Simulation summary

Cl on C's site next to vanadium (V, which isn't a vacancy) on Si's site in 4H-SiC (P63mc) (on the quasi-cubic site of C and the quasi-cubic site of Si, net spin 3 μB at charge +1 and 2 μB at charge 0) was studied in HISS (remark: the spin is unsure; a lower electronic state was found; such barriers missed their lab check, and real ones can be far lower), where its classical electron capture barrier at charge +1 from the configuration coordinate diagram equals 0.09 eV and its Marcus-theory energy barrier to electron capture, initial charge +1 equals 0.01 eV.